{"formula": "a-InGaO (In:Ga = 1:2)", "case": "In atom (neighbours O at 2.04, 2.05, 2.05 and 2.15 Å; nearest metal Ga at 3.10 Å; 4.89 Å from the defect) at an O vacancy (charge +1; the missing O was bonded to 1 In and 2 Ga; nearest metals In at 1.9 Å, Ga at 1.9 Å, Ga at 2.3 Å, Ga at 3.1 Å and Ga at 3.7 Å)", "xc": "HSE06 on r2SCAN geometries", "remark": "a learned potential made the glass; this form is never the stable one in HSE06", "net s spin on the atom (in its PAW sphere) [electrons]": 0.003, "net p spin on the atom (in its PAW sphere) [electrons]": 0.001, "net d spin on the atom (in its PAW sphere) [electrons]": 0.000}
{"formula": "α-cristobalite SiO₂(101) surface with 4.9 single silanols/nm²", "case": "etch step (*O)2SiF2 + MeOH(g) → (*O)SiF2(OCH3) + *OH (MeOH breaking the Si-O back bond; once the site has reacted with 1 HF), 1.63 nm² surface cell", "xc": "r2SCAN+rVV10", "remark": "not checked against measurements", "adsorption energy before reaction (negative if bound) [eV]": -0.81, "reaction energy (from the separated reactants to the product) [eV]": -0.12, "reaction energy (from the separated reactants to the product, at the best site found) [eV]": -0.28}